{"formula": "amorphous oxide of In and Ga in the atomic ratio 2:1", "case": "O atom (neighbours Ga at 1.83 Å (which has 4 O), In at 2.12 Å (6 O), In at 2.18 Å (6 O)), defect-free, melt-quenched sample 1, broadened by 1 eV, energy scale aligned to the experimental peak of ZnO", "xc": "r2SCAN with a full core hole", "remark": "not checked against measurements; a learned potential made the glass", "peak cross-section of the O K-edge absorption (1st of 2 peaks) [Mb]": 0.95, "peak cross-section of the O K-edge absorption (2nd of 2 peaks) [Mb]": 0.96}
{"formula": "amorphous oxide of Ga and Zn in the atomic ratio 2:1", "case": "O atom (of a hydroxyl; neighbours Ga at 1.94 Å (which has 5 O), Ga at 2.01 Å (5 O); H at 0.983 Å; 0.98 Å from the defect) at interstitial H (charge +1; as a hydroxyl; nearest metals Ga at 2.4 Å, Ga at 2.5 Å, Zn at 2.8 Å, Zn at 2.9 Å and Zn at 3.3 Å), smeared by 1 eV, energy axis anchored to the peak position measured for ZnO", "xc": "LAK with a full core hole on r2SCAN geometries", "remark": "not checked against measurements; a learned potential made the glass; includes a lasting rearrangement of the glass", "peak cross-section of the O K-edge absorption (1st of 2 peaks) [Mb]": 1.43, "peak cross-section of the O K-edge absorption (2nd of 2 peaks) [Mb]": 0.45}